| crystal | space group | functional | result |
|---|---|---|---|
| Mo7Al5N14 | #8 | r2SCAN | net magnetic moment μ 0.0 μ_B/atom |
| Sc3AsSe2 | #71 | r2SCAN | bulk modulus B0 87 GPa |
| Mg4As2O | #139 | r2SCAN+rVV10 | formation energy per atom -1.3 eV/atom |
| CaY2O2 | I4/mmm | r2SCAN+rVV10 | ρ 3.19 g/cm^3; decomposition energy ΔEd (compound minus competing phases) 85 meV per atom; cohesive energy (E_coh) 5.85 eV/atom; electronic DOS g(EF) 0.57 per eV per atom |